CsRbNa4Ag6P4 (P2/m, no. 10) / DFT (PBEsol) / effective mass of electrons: 0.26 m_e
PdIn (C2/m, no. 12), point defect Pb_In (next to 5 In and 6 Pd), 1 of 15 replaced / DFT (PBEsol) / average DOS within approximately ±0.4 eV of the Fermi level: 0.368 states/eV per atom
SnGe3 (Imm2), (110) surface, 11.9 Å film, hydrogen-capped / DFT-LDA / electron affinity χ: 3.48 eV
copper cadmium germanium sulfide (Cu2CdGeS4) (I-42m, no. 121), neutral point defect Vac_Cd, 32-atom cell, chemical potentials of the pure elements / r2SCAN meta-GGA / formation enthalpy: 2.21 eV
FeC6N6H8O2 (C2/m, no. 12), point defect S_O, 1 of 4 replaced / TM / total spin magnetic moment of the cell: 8 Bohr magnetons / largest single-site spin moment (m_max): 3.608 Bohr magnetons
MoPtNi2(100) slab (I4/mmm, no. 139), 5.6-Å-thick slab / mBEEF / work function: 4.81 eV
Nb5Ge (Cmmm, no. 65), neutral point defect Vac_Ge, 24-atom supercell / r2SCAN meta-GGA / average DOS within approximately ±0.4 eV of the Fermi level: 0.842 states/eV per atom
MgZnHfO4 (Imma, no. 74) / HSE06 hybrid DFT / calculated maximum gap around the Fermi energy: 5.087 eV / calculated energy gap between occupied and unoccupied states: 5.087 eV
Hf3TiBi4 (Pmmn, no. 59) / r2SCAN+D3(BJ)-ATM / average DOS within approximately ±0.4 eV of the Fermi level: 0.719 states/eV per atom
LaNiP (P6_3/mmc, no. 194), point defect Zn_Ni, 1 of 12 replaced / r2SCAN+rVV10 / average DOS within approximately ±0.4 eV of the Fermi level: 0.538 states/eV per atom
InAl5N3As3 (Cm, no. 8), point defect Sb_As (site 2 of 3), 16.7% Sb-doped / DFT (PBEsol) / average DOS within approximately ±0.4 eV of the Fermi level: 0.092 states/eV per atom
Mn3PtN (P-4m2), neutral O interstitial, 40-atom cell / r2SCAN+rVV10 / average DOS within approximately ±0.4 eV of the Fermi level: 0.417 states/eV per atom / spin polarization P close to the Fermi level: 3.85 % / total spin magnetic moment of the cell: 1.595 Bohr magnetons / largest single-site spin moment (m_max): 3.553 Bohr magnetons
Zr5ZnPb3 (P6_3/mcm, no. 193) / HSE06 hybrid DFT / calculated E_g: 0.00 eV
V4SiSb2(101) slab (I4/mcm, no. 140), 8.4-Å-thick slab / r2SCAN meta-GGA / average DOS within approximately ±0.2 eV of the Fermi level: 0.753 states/eV per atom
SrAg4 (I4/mmm, no. 139) / r2SCAN+SOC / calculated E_g: 0.00 eV
theta-aluminium oxide (C2/m, no. 12), point defect Ge_Al (4-fold site), 1 of 24 replaced / DFT (PBEsol) / total spin magnetic moment of the cell: 1 Bohr magnetons / largest single-site spin moment (m_max): 0.157 Bohr magnetons